HSE06 on r2SCAN+rVV10 geometries run on Mg+Ta co-substituted GaN in the zinc blende structure (cation site fractions: Mg 4.17%, Ta 2.08%), stress-free, one quasi-random Ga45Mg2TaN48 cell (remark: this method missed its lab check) finished: computed band gap E_g (counting any defect levels) = 2.7 eV
ωB97M-V/C-PCM//B3LYP-D4 run on the aqueous cleavage of the Si-O bond of SiF3-OSi(OH)3 (a cluster model of SiO2) by H3PO4, 2 further explicit waters, etchant at 1 mol/L, associative path (remark: this method missed its lab check; a lower path may exist) finished: ΔG‡ at 25 °C (maximum rise in G from the reactants or any prior minimum) = 54.2 kJ mol⁻¹, per-bond log10 TST rate (rate in s⁻¹) for 1 M etchant at T = 25 °C = 3.3
r²SCAN run on cubic GaAs [F4̄3m], P_As at the Ga-core Lomer edge dislocation, Burgers vector 1/2⟨110⟩, line along ⟨110⟩, glide plane (001), core structure: 5/7 ring, one defect per 16.0 Å of line (remark: this method missed its lab check in Si; the clean dislocation would itself be charged; the crystal between the cell's cores is strongly sheared) finished: defect–dislocation interaction energy at defect charge q = 0, with attraction counted as positive = 0.20 eV
HSE06 on r2SCAN+rVV10 geometries run on wurtzite GaN with Li on 4.17% of the cation sites and Ta on 4.17% of the cation sites, stress-free, one quasi-random Ga44Li2Ta2N48 cell, uniform polarization reversal through the layered hexagonal structure finished: computed band gap E_g (at the transition state) = 2.6 eV